According to hybrid DFT (HSE06), ZnMo₂O₇ [R3̄] has a calculated energy band gap of 5.11 eV.
At the r²SCAN+DMFT at 600 K with a fixed double counting level, Ca2La3Fe2Nb2P2N7 [I4/mmm] (double counting: fixed, bands: r2scan, kelvin: 600) shows a minimum of the magnetic-ion character at the VBM and at the CBM (DMFT, 0 if gapless or if the gap is set by a wide band) of 0.00 %.
According to DFT (r2SCAN), SrCaZr₂N₂S₂F₂ [Pmm2] has a density of 4.27 g/cm3, a formation energy with respect to competing phases of 28 meV atom⁻¹ and an energy of cohesion of 5.98 eV per atom.
According to DFT (r2SCAN), Sr₄S₃ [P3̄m1] has an atomic volume of 31.8 Å3/atom.
Measurements on ZnSnP2 (chalcopyrite, I-42d) find a bulk modulus of 69.4 GPa (298 K). According to DFT (r2SCAN), ZnSnP2 [P-42c] has an incompressibility of 74 GPa.
At the r²SCAN+rVV10 level, Ag₂ZnSb [P4/nmm] shows an atomic volume of 19.2 Å3/atom.
At the DFT (r2SCAN) level, Co2MnGe [Fm-3m] shows an atomic volume of 11.5 Å3/atom.
At the r²SCAN+U level, Cr₂O(PO₄) [C2/c] shows a shear modulus G of 80 GPa and a modulus of elasticity in tension of 207 GPa.
According to r²SCAN+rVV10, Nb₂SeS₂ [C2/c] has a largest atomic magnetic moment of 1.10 μ_B, a saturation magnetization of 0.00 T and an energetic preference for ferromagnetism over the lowest-lying alternative ordering of -15 meV per magnetic atom.
At the DFT (r2SCAN) level, CuPd₂F₆ [Pbca] shows a ΔEf of -1.54 eV per atom.
At the r²SCAN+U level, Mg₂VO₃ [C2/m] shows a spin-spiral stabilization energy relative to the most stable collinear configuration of 0.0 meV per magnetic atom, a canting angle from collinear alignment of the spin spiral's closest spins that rotate relative to each other of 0.00 deg and a twist rate of the spin spiral of 0 ° per nm.
At the DFT (r2SCAN) level, PtSc₂O₄ [Cmce] (non-spin-polarized) shows an atomic volume of 12.4 Å3/atom.
According to r²SCAN+rVV10, Rh₂WO₇ [P2₁/c] has a magnetic moment of 0.00 μ_B/atom.
According to DFT (r2SCAN), CaCo₄N₄(1 2 0) surface [I4/m] has a vacuum work function of 3.78 eV.
At the r²SCAN+U level, CuO [Cc] shows a net magnetization after relaxing the spin orientations of 0.00 T and a resultant moment per magnetic site with spin orientations relaxed of 0.00 μ_B.
According to hybrid DFT (HSE06), SrBi₅O₉ [P1] has a calculated energy band gap of 1.57 eV.
According to DFT (r2SCAN), Mg7B [C2/m] has a density of 1.82 g/cm3, a formation energy with respect to competing phases of 84 meV atom⁻¹, an energy of cohesion of 2.22 eV per atom and an electronic density of states at the Fermi level N(EF) of 0.34 per eV per atom.
According to DFT (r2SCAN), U₂Os₃Si [P6₃/mmc] (remark: the magnetic order is undecided) has a magnetic moment of 0.44 μ_B/atom.
At the DFT-PBEsol level, Ca2La3Ge5 [C2221] shows an atomic volume of 25.7 Å3/atom.
According to r²SCAN+U, Mn₂TiTcO₆ [Pc] has an incompressibility of 193 GPa.
According to DFT (r2SCAN), CaBi₂SiO₆ [Pnma] has a density of 6.43 g/cm3, a formation energy with respect to competing phases of 38 meV atom⁻¹ and an energy of cohesion of 5.09 eV per atom.
According to PET-OMat, harmonic, on a structure that the potential relaxed and DFT didn't, HfNi₄As₄ [I4₁/amd] has a MLIP-predicted lowest ω_opt(Γ) (< 0 if imaginary) of 55 cm⁻¹, a maximum phonon frequency at Γ from a machine-learned interatomic potential (no NAC) of 310 cm⁻¹, a phonon ω_min over cell-doubling q (ML potential, < 0 if imaginary) of 38 cm⁻¹, a largest imaginary phonon frequency from a machine-learning potential (given as negative, 0 if none) of 0 cm⁻¹, a MLIP maximum phonon frequency of 310 cm⁻¹ and an average vibrational frequency calculated with a machine-learned force field of 164 cm⁻¹.
At the DFT (r2SCAN) level, Hf₃BC₂ [R3̄m] shows an atomic volume of 12.8 Å3/atom.
At the DFT (r2SCAN) level, Mn₄RhSiB₂ [I4/mcm] shows a ΔEf of -0.39 eV per atom.
According to r²SCAN+DMFT at 600 K with a fixed double counting, paramagnetic, ScNbV₄In₂ [P4/mmm] (double counting: fixed, bands: r2scan, kelvin: 600) has a DMFT-calculated electronic gap of the paramagnet of 0.0 eV.
At the DFT (r2SCAN) level, MgCdSi [Pm] shows a ΔEf of -0.03 eV per atom.
At the DFT (r2SCAN) level, Gd₂RuO₅ [P2₁/c] shows an atomic volume of 12.0 Å3/atom.
At the r²SCAN+U level, ErNi₂ScO₅ [P1̄] (remark: 4f moments left out) shows a largest atomic magnetic moment of 1.67 μ_B, a saturation magnetization of 0.00 T and an energetic preference for ferromagnetism over the lowest-lying alternative ordering of -59 meV per magnetic atom.
According to hybrid DFT (HSE06), ordered ZnSe₀.₈₇₅S₀.₁₂₅ [P4̄2m] has an atomic volume of 22.7 Å3/atom.
At the DFT (r2SCAN) level, CaHf5Pd [P2/m] shows a density of 11.02 g/cm3, a formation energy with respect to competing phases of 79 meV atom⁻¹, an energy of cohesion of 5.58 eV per atom and an electronic density of states at the Fermi level N(EF) of 0.64 per eV per atom.
At the DFT (r2SCAN) level, GeMoO₄ [P2₁] shows an atomic volume of 10.2 Å3/atom.
At the DFT (r2SCAN) level, LiMnSi [P4/nmm] shows an incompressibility of 57 GPa.